With optB88-vdW//r2SCAN+rVV10, we obtain for the reaction Ru(tmm)(CO)3 → Ru(tmm)(CO)2* + CO* (Ru(tmm)(CO)3 = tricarbonyl(trimethylenemethane)ruthenium) at a full inhibitor layer of 1,2-ethanedithiol (bound by ethanedithiol → C2H5S2* + ½ H2; 3.4 per nm²), less one molecule per cell, on TiN(100) (clean surface) (cell footprint 1.78 nm²) (remark: not checked against measurements; from a constrained structure, not a true saddle; its electronic state is in doubt; the reference layer relaxed to a lower form; the top may be a constrained point on the way into the layer) a transition-state energy relative to the separated reactants of 0.20 eV, a ΔE‡ (from the adsorbed state) of 1.21 eV and a transition-state energy difference between the inhibited and uninhibited surfaces (inhibited − uninhibited, each at its best site) of 0.78 eV.
With ωB97M-V//r2SCAN+rVV10, we obtain for the reaction O-H* + Hf(NMe2)4 → O-Hf(NMe2)3* + HNMe2 (Hf(NMe2)4 = tetrakis(dimethylamido)hafnium) at a full inhibitor layer of (3-aminopropyl)triethoxysilane (bound by APTES + H* → SiC7H18NO2* + C2H6O; 1.7 per nm²) on amorphous HfO2 with 6.7 OH per nm² (1.19 nm² cell) (remark: not checked against measurements; from a constrained structure, not a true saddle; one patch of a glass that a learned potential made; the true top may be higher) a transition-state energy relative to the separated reactants of 0.38 eV and a ΔE‡ (from the adsorbed state) of 1.42 eV.
With r2SCAN+rVV10, we obtain for the reaction Zr(NMe2)4 → Zr(NMe2)3* + NMe2* (Zr(NMe2)4 = tetrakis(dimethylamido)zirconium) at a full inhibitor layer of aniline (bound by aniline → C6H6N* + ½ H2; 2.7 per nm²) on bare W(110) (1.48 nm² cell) (remark: not checked against measurements; an unconfirmed saddle) a transition-state energy relative to the separated reactants of 1.06 eV, a ΔE‡ (from the adsorbed state) of 2.08 eV and a transition-state energy difference between the inhibited and uninhibited surfaces (inhibited − uninhibited, each at its best site) of 4.78 eV.
With rev-vdW-DF2//r2SCAN+rVV10, we obtain for the reaction O-H* + GaMe3 → O-GaMe2* + CH4 (GaMe3 = trimethylgallium) at a full inhibitor layer of (dimethylamino)trimethylsilane (bound by SiMe3(NMe2) + H* → SiC3H9* + C2H7N; 2.8 per nm²) on amorphous SiO2 surface bearing 4.1 OH groups per nm² (cell footprint 1.45 nm²) (remark: not checked against measurements; one patch of a glass that a learned potential made; the slab has a lower form) a transition-state energy relative to the separated reactants of 1.21 eV, a ΔE‡ (from the adsorbed state) of 1.61 eV, a transition-state energy difference between the inhibited and uninhibited surfaces (inhibited − uninhibited, each at its best site) of 1.54 eV, a reaction energy from the separated reactants to the adsorbed products of -0.35 eV and a reaction energy including product desorption, relative to the separated reactants of -0.79 eV.
With rev-vdW-DF2//r2SCAN+rVV10, we obtain for the reaction Ru(PhEt)(Et-chd) → Ru(Et-chd)* + PhEt* (Ru(PhEt)(Et-chd) = (1-ethyl-1,4-cyclohexadiene)(ethylbenzene)ruthenium) at a full inhibitor layer of butanethiol (bound by BuSH → C4H9S* + ½ H2; 6.1 per nm²), less one molecule per cell, on pristine Cu(111) (cell footprint 1.48 nm²) (remark: not checked against measurements; a surface atom is drawn up, over an unknown barrier; from a constrained structure, not a true saddle; the inhibitors move aside, over an unknown barrier) a transition-state energy relative to the separated reactants of 2.77 eV, a ΔE‡ (from the adsorbed state) of 3.37 eV and a transition-state energy difference between the inhibited and uninhibited surfaces (inhibited − uninhibited, each at its best site) of 2.80 eV.
Calculations on the reaction Ru(dmbd)(CO)2* + H2 → RuH(dmbd)(CO)2* + H* (with that H on an atom that held the fragment) on amorphous MoO3 with 4.1 OH per nm² (a model of molybdenum's native oxide), carrying the product of Ru(dmbd)(CO)3 → Ru(dmbd)(CO)2* + CO (cell footprint 1.46 nm²) with rev-vdW-DF2//r2SCAN+rVV10 (remark: not checked against measurements; a structure isn't fully relaxed; from a constrained structure, not a true saddle; its electronic state is in doubt; one patch of a glass that a learned potential made; the precursor's own reaction is doubtful; the reference surface relaxed to a lower form) yield a transition-state energy relative to the separated reactants of 0.71 eV.
With rev-vdW-DF2//r2SCAN+rVV10, we obtain for the reaction Hf(NMe2)4 → C8H23HfN4* + H* (by C-H scission; Hf(NMe2)4 = tetrakis(dimethylamido)hafnium) at a full inhibitor layer of aniline (bound by aniline → C6H6N* + ½ H2; 3.3 per nm²) on pristine Ru(10-10) (cell footprint 0.92 nm²) (remark: not checked against measurements; an unconfirmed saddle; its electronic state is in doubt; r2SCAN+rVV10's magnetism here may be an artefact; the inhibitors move aside, over an unknown barrier) a transition-state energy relative to the separated reactants of 1.09 eV and a transition-state energy difference between the inhibited and uninhibited surfaces (inhibited − uninhibited, each at its best site) of 4.93 eV.
Calculations on the reaction Ru(EtCp)2 → C14H17Ru* + H* (by C-H scission; Ru(EtCp)2 = bis(ethylcyclopentadienyl)ruthenium) at a full inhibitor layer of aniline (bound by aniline → C6H6N* + ½ H2; 4.3 per nm²), less one molecule per cell, on bare NiAl(110) (0.92 nm² cell) with rev-vdW-DF2//r2SCAN+rVV10 (remark: not checked against measurements) yield a transition-state energy relative to the separated reactants of 1.25 eV, a transition-state energy difference between the inhibited and uninhibited surfaces (inhibited − uninhibited, each at its best site) of 1.22 eV and a reaction energy from the separated reactants to the adsorbed products of 0.00 eV.
With rev-vdW-DF2//r2SCAN+rVV10, we obtain for the reaction [C4H12O3Si]* + Mo(CO)6 → [C4H12O3Si]Mo(CO)5* + CO at a full inhibitor layer of butyltrihydroxysilane (bound by Si(nBu)(OH)3 → SiC4H11O3* + ½ H2; 5.2 per nm²) on pristine Mo(110) (cell footprint 1.54 nm²) (remark: not checked against measurements; from a constrained structure, not a true saddle; the reference layer relaxed to a lower form) a transition-state energy relative to the separated reactants of 4.75 eV and a ΔE‡ (from the adsorbed state) of 5.08 eV.
With rev-vdW-DF2//r2SCAN+rVV10, we obtain for the reaction N-H* + HfCl4 → N-HfCl3* + HCl at a full inhibitor layer of pinacolborane (bound by HBpin + H* → BC6H12O2* + H2; 1.7 per nm²), less one molecule per cell, on a-Si3N4 surface bearing 4.3 NH2 groups and 4.3 NH groups per nm² (cell footprint 1.16 nm²) (remark: not checked against measurements; its edge-sharing tetrahedra may be unusually reactive; one patch of a glass that a learned potential made; the slab has a lower form) a transition-state energy relative to the separated reactants of -0.97 eV, a ΔE‡ (from the adsorbed state) of 0.82 eV, a transition-state energy difference between the inhibited and uninhibited surfaces (inhibited − uninhibited, each at its best site) of 0.09 eV, a reaction energy from the separated reactants to the adsorbed products of -1.10 eV and a reaction energy including product desorption, relative to the separated reactants of -0.55 eV.
With r2SCAN+rVV10, we obtain for the reaction [C4H9S]* + MoO2Cl2 → Cl* + [C4H9S]MoO2Cl at a full inhibitor layer of butanethiol (bound by BuSH + OH* → C4H9S* + H2O; 5.7 per nm²), less one molecule per cell, on wurtzite CoO(0001) with 5.7 bridging OH per nm² (a model of native cobalt oxide) (cell footprint 1.40 nm²) (remark: not checked against measurements; from a constrained structure, not a true saddle; its electronic state is in doubt; the top may be a constrained point on the way into the layer) a transition-state energy relative to the separated reactants of 0.42 eV.
Calculations on the reaction O-[C4H11Si]* + MoO2Cl2 → O-MoOCl2(O[C4H11Si])* at a full inhibitor layer of butylsilane (bound by SiH3(nBu) + H* → SiC4H11* + H2; 2.7 per nm²), less one molecule per cell, on amorphous Al2O3 with 7.2 OH per nm² (1.11 nm² cell) with HSE06-D3(BJ)//r2SCAN+rVV10 (remark: not checked against measurements; an unconfirmed saddle; one patch of a glass that a learned potential made; the slab has a lower form; the top may be a constrained point on the way into the layer) yield a transition-state energy relative to the separated reactants of -0.33 eV and a ΔE‡ (from the adsorbed state) of 0.58 eV.